Simulation summary

F/Si(110) at a coverage of one F on every top-layer Si atom, etch step (*Si)(*SiF)2SiF + H2O(g) → (*Si)(*SiF)SiF(OH) + *SiHF (H2O breaking the Si-Si chain bond), periodic slab with a lateral area of 1.25 nm² | r2SCAN+rVV10 | Si-O distance at the transition state (a bond that the reaction forms): 1.67 Å | Si-H distance at the transition state (a bond that the reaction forms): 1.74 Å | O-H distance at the transition state (a bond that the reaction breaks): 2.19 Å | Si-Si distance at the transition state (a bond that the reaction breaks): 2.54 Å | lower bound on the transition state's imaginary frequency: 1315 cm-1
a-SiO$_2$ with F at an areal density of 4.1 × 10¹⁴ cm⁻², etch step (*O)2SiF2 + H2O(g) → (*O)SiF2(OH) + *OH (H2O breaking the Si-O back bond), fourfold-coordinated Si, initially 1.56/1.58 Å from its F neighbors and 1.60/1.61 Å from its O neighbors, 1.61 Å bond dissociates, 1.45 nm² simulation cell | r2SCAN+rVV10 (remark: one patch of a glass that a learned potential made; one site of one small amorphous model; the surface is metastable, as it has a lower form) | Si-O distance at the transition state (a bond that the reaction forms): 1.76 Å | O-H distance at the transition state (a bond that the reaction forms): 1.24 Å | O-H distance at the transition state (a bond that the reaction breaks): 1.17 Å | Si-O distance at the transition state (a bond that the reaction breaks): 1.95 Å | lower bound on the transition state's imaginary frequency: 929 cm-1